| formula | symmetry | functional | result |
|---|---|---|---|
| cubic NiIn<sub>2</sub> | Fm-3m, cubic | DFT-PBEsol | V/N 19.2 Å^3/atom |
| tetragonal HfTiAgCu | P4mm, tetragonal | PET-OMat-S (machine-learned potential) | bulk modulus K 115 GPa |